{"formula": "tetragonal HfTiPdZn", "sg": "No. 123", "case": "2/2 superlattice", "xc": "GGA-PBEsol", "volume [Å³/atom]": 16.3}